Simulation summary

- Ag_6 cluster on clean Si-Co-Si-trilayer-terminated CoSi₂(111), unreacted on the surface: r²SCAN+rVV10 (remark: this method missed its lab check) energy of the heaped or upright form less the flat-lying form 0.48 eV
- a 4-atom Mg cluster on Pt(111), unreacted with the surface: RPBE (remark: the same calculation in r2SCAN+rVV10 missed its lab check) energy of the heaped or upright form less the flat-lying form 1.87 eV
- cluster of 2 Pd atoms on the bare GaAs(110) surface, unreacted on the surface: HSE06+D3(BJ)//r²SCAN+rVV10 (remark: the same calculation in r2SCAN+rVV10 missed its lab check; an atom lies within the surface) energy of the heaped or upright form less the flat-lying form 0.65 eV
- 2-atom copper cluster adsorbed on the (2×1)-reconstructed Si(100) surface passivated by one NH₂ and one H per dimer, with all NH₂ aligned on one side of the row, unreacted on the surface: DFT-PBEsol (remark: the same calculation in r2SCAN+rVV10 missed its lab check; may include a change of the surface itself; an atom lies within the surface; rests on an intact structure that is metastable against reacting with the surface; the heaped form may be barely stable, or a saddle) energy of the heaped or upright form less the flat-lying form 0.44 eV
- Rh_3 cluster on the clean m-ZrO₂(-111) surface, unreacted on the surface: rev-vdW-DF2 (remark: the same calculation in r2SCAN+rVV10 missed its lab check) energy of the heaped or upright form less the flat-lying form 0.10 eV
- Ti_6 cluster on the clean m-HfO₂(-111) surface, unreacted on the surface: DFT-PBEsol (remark: the same calculation in r2SCAN+rVV10 missed its lab check; rests on an intact structure that is metastable against reacting with the surface; the flat form isn't level) energy of the heaped or upright form less the flat-lying form -1.34 eV
- a 5-atom Pt cluster on W(110), with half a layer of O in threefold hollows (2×1), unreacted with the surface: DFT-PBEsol (remark: the same calculation in r2SCAN+rVV10 missed its lab check; a larger cell may hold a lower, longer shape; rests on an intact structure that is metastable against reacting with the surface; the flat form may be barely stable, or a saddle; the flat form isn't level) energy of the heaped or upright form less the flat-lying form 0.13 eV
- 5-atom Au cluster on β-Si₃N₄(10-10) with 4.5 NH₂ and 4.5 NH per nm², unreacted on the surface: r²SCAN+rVV10 (remark: this method missed its lab check) energy of the heaped or upright form less the flat-lying form 0.22 eV
- 5-atom titanium cluster on the (111) surface of silver, unreacted on the surface: r²SCAN+rVV10 (remark: this method missed its lab check) energy of the heaped or upright form less the flat-lying form -0.32 eV
- cluster of 4 Bi atoms on the bare TiC(100) surface, unreacted on the surface: r²SCAN+rVV10 (remark: this method missed its lab check) energy of the heaped or upright form less the flat-lying form 1.18 eV
- a 4-atom Ta cluster on bare NiAl(110), unreacted with the surface: RPBE (remark: the same calculation in r2SCAN+rVV10 missed its lab check) energy of the heaped or upright form less the flat-lying form 0.82 eV
- a 6-atom Cu cluster on bare InP(110), unreacted with the surface: HSE06+D3(BJ)//r²SCAN+rVV10 (remark: the same calculation in r2SCAN+rVV10 missed its lab check; may include a change of the surface itself; an atom lies within the surface; the two forms lie at unlike depths, so it's no preference of shape; rests on an intact structure that is metastable against reacting with the surface; the flat form isn't level) energy of the heaped or upright form less the flat-lying form 0.09 eV